Within r2SCAN, a copper-on-aluminum substitution in scandium trialuminide [No. 221] is found to have a QTAIM atomic charge q(Cu) of -0.93 e, a Cu site moment, m(Cu) of 0.0 μB, a relaxation volume of -3.6 Å^3, a minimum Cu-Al distance of 2.82 Å and a minimum Cu-Sc distance of 2.92 Å.
Within r2SCAN, an O atom (bonded to 3 In and 1 Zn; 3.30 Å from the defect) at an O vacancy holding two H (charge +2; as one H on metal and a hydroxyl; the missing O was bonded to 2 In and 2 Zn; nearest metals Zn at 1.9 Å, In at 2.0 Å, In at 2.3 Å, Zn at 3.0 Å and Zn at 3.5 Å) in amorphous In-Zn mixed oxide with a molar In-to-Zn ratio of 1:2 (remark: not checked against measurements; a learned potential made the glass; without the cell's charged background, about 0.2 eV higher per unit of positive charge; with the core hole its sign may differ) is found to have an initial-state oxygen 1s core-electron binding energy minus its mean value in the film without defects of 0.21 eV and an initial-state ΔBE(O 1s) vs. the same atom without the defect of 0.22 eV.
Within LAK + Landauer transport, Zn at the (10-11)[1-210] symmetric tilt boundary in hexagonal close-packed Ru (dopant on Ru site, 7.6 dopant atoms/nm²) (remark: the same calculation in r2SCAN missed its lab check on pure metals' clean boundaries; may not be converged) is found to have an impurity-induced excess boundary resistance (resistance × area) of 0.197 fΩ m², a specific resistance of 0.485 fΩ m², an average reflection probability R of 44.1 % and a Landauer conductance per unit area of 0.9092 ×10¹⁵ S/m².
Within r2SCAN, amorphous InGaZnO with metal composition In:Ga:Zn = 1:1:2 in atomic ratio (remark: a learned potential made the glass; not checked against measurements) is found to have an average effective mass of electrons of 0.238 m_0.
Within PBE0-D3(BJ)/SMD//B3LYP-D4, the aqueous-phase oxidation of Si(GeH3)2F-GeH3 (a model cluster for SiGe) with H2O2 at the Si-Ge bond (3 extra explicit H2O, [etchant] = 1 M, multistep oxidation pathway) (remark: this method missed its lab check; the change with temperature is unreliable; ωB97M-V's barriers for Ge and SiGe are far above those from measured etch rates) is found to have a decadic logarithm of the Eyring–Polanyi rate per bond in s⁻¹ at 80 °C with etchant at 1 mol dm⁻³ of -1.1.
Within r2SCAN, cleavage through a sheet of Mn on Al sites in the (111) plane of Al [Fm-3m] (3.63 Mn per nm² or 1 per 4 primitive cells of the plane, neutral cell, cut between atomic planes 2.30 Å apart) is found to have a largest magnetic moment on any atom after rigid separation by 0.25 Å of 3.47 μB, a largest magnetic moment on any atom after rigid separation by 0.45 Å of 3.53 μB, a largest magnetic moment on any atom after rigid separation by 0.51 Å of 3.55 μB, a largest magnetic moment on any atom after rigid separation by 0.65 Å of 3.57 μB, a largest magnetic moment on any atom after rigid separation by 0.9 Å of 3.60 μB and a largest magnetic moment on any atom after rigid separation by 1.4 Å of 3.62 μB.
Within ωB97X-D3(BJ), gaseous Cu(allyl) (name: (allyl)copper) is found to have a q_Hirshfeld(Cu) of 0.31 e and an allyl ligand charge (Hirshfeld) of -0.31 e.
Within r2SCAN, SnO2 (P42/mnm) with Ta on 3.12% of the Sn sites (8.6×10²⁰ cm⁻³) (periodic array of neutral dopants, at the undoped r2SCAN lattice, no spin-orbit coupling) (remark: not checked against measurements) is found to have an E_V(doped) − E_V(undoped) with the host cores aligned of -0.034 eV, a retained spectral weight at the valence band maximum (VBM) of 98 %, a projection of the VBM state onto Ta of 0.0 %, an energy shift of the bottom of the conduction band on doping, with the cores of the host atoms lined up of 0.052 eV, a band-unfolding weight of the CBM state of 98 % and a Ta-projected weight of the conduction-band edge of 0.9 %.